{"formula": "Ti2Ni2AlSb", "sg": "I-42d", "case": "121Sb Mössbauer spectrum", "xc": "DFT (r2SCAN)", "isomer shift (IS) at the Sb site relative to InSb [mm/s]": 2.71, "e²qQ for Sb [mm/s]": -1.09, "EFG Vzz (Sb) [×10²¹ V/m²]": 2.48, "Sb-site field-gradient asymmetry parameter": 0.00}
{"formula": "tetragonal IrRhSrGe2", "sg": "#119", "xc": "DFT (r2SCAN)", "calculated electronic band gap [eV]": 0.0}
{"formula": "hexagonal Al2Ac", "sg": "#191", "xc": "DFT (r2SCAN)", "reflectance at 450 nm [%]": 49, "reflectance at 550 nm [%]": 50, "reflectance at 633 nm [%]": 43, "reflectance at 650 nm [%]": 42}
{"formula": "hexagonal RhSr3N3", "sg": "#176", "xc": "DFT (r2SCAN)", "elastic constant C11 [GPa]": 115, "elastic constant C12 [GPa]": 44.5, "elastic constant C13 [GPa]": 43.7, "elastic constant C33 [GPa]": 152, "elastic constant C44 [GPa]": 37.3}